Calculations on Al on In's site next to N on O's site in bixbyite In2O3 (Ia-3) (charge 0, spin 1/2, on the In site with 6 O at a mean 2.18 Å, about C1 symmetry, nucleus: In with 5 O at 2.11 to 2.22 Å and 1 N at 2.47 Å, 2.47 Å from the atom with the most spin) with PBEsol on HSE06 geometries (remark: the isotropic part lacks core polarization) yield an isotropic part of the ¹¹⁵In hyperfine interaction of -120 MHz and an anisotropic ¹¹⁵In hyperfine interaction constant b (A∥ = a + 2b) of 15.4 MHz.